First-principles data

We ran the study of adsorption in BEEF-vdW (on RPBE's structures) on the (0001) facet of 1T-CrSe<sub>2</sub> (slab: large) and found that its BEEF-vdW ensemble uncertainty in the O adsorption energy is 0.05 eV, its BEEF-vdW uncertainty in the adsorption energy of OOH is 0.18 eV and its BEEF-vdW error estimate for the adsorption energy of O relative to that of OOH is 0.15 eV. We ran DFT-r2SCAN on Co8 Cu6 Ni1 [P3m1] and found that its average volume per atom is 11 Å^3/atom. When Ga2 Ge1 Ti1 [I4/mmm] is calculated with DFT-r2SCAN, the bulk modulus K is 110 GPa. We ran DFT-r2SCAN on Re6C3N [P-6m2] and found that its bulk modulus K is 409 GPa. When Cr1 Cu1 Mn1 O4 [P4<sub>1</sub>22] is calculated with r2SCAN+U, the average volume per atom is 10 Å^3/atom. We ran DFT-r2SCAN on C2 Pb1 Ta2 Zr1 [P-3m1] and found that its mass per unit volume is 11.72 g/cm^3, its ΔE vs. competing phases is 81 meV/atom, its cohesion energy is 7.22 eV per atom and its density of states at the Fermi energy is 0.44 per eV per atom. We ran DFT-r2SCAN on the (131) facet of Ac3 Ge1 S2 [C2/c] and found that its vacuum work function is 2.4 eV. When Ac1 S3 Y1 [Pnma] is calculated with DFT-HSE06, the theoretical direct gap E<sub>g</sub>^dir is 3.48 eV and the theoretical E<sub>g</sub> (with SOC) is 3.44 eV. When C3 S6 Zr7 [P-31m] is calculated with DFT-r2SCAN, the net spin moment is 0.0 Bohr magnetons per atom. We ran DFT-r2SCAN on Cd4 Ge2 Li2 Mg11 Te18 [C222] and found that its formation energy per atom is -0.8 eV per atom. We ran DFT-PBEsol on Ba1 N1 Tl1 Zr5 [Pmmn] and found that its theoretical VBM–CBM gap is 0.0 eV. We ran r2SCAN, from the Fermi surface on Cu1 Hf1 Ni4 [P6<sub>3</sub>mc] and found that its mean intraband plasma frequency is 2.37 eV.